First-principles data

- PbBAsO<sub>5</sub> in P3<sub>1</sub>: DFT (r2SCAN) G 43 GPa, modulus of elasticity 111 GPa
- Sc<sub>8</sub>InS<sub>4</sub> in I4/m: DFT (r2SCAN) G 43 GPa, modulus of elasticity 109 GPa